r²SCAN predicts that the Be_Al–V_N complex in wurtzite aluminium nitride (net spin 1 μB at charge +1 and 0 μB at charge 0) (remark: from an extrapolated curve; such barriers missed their lab check, and real ones can be far lower) has a classical hole trapping barrier from configuration-coordinate potential energy curves, defect charge 0 before capture of 0.01 eV.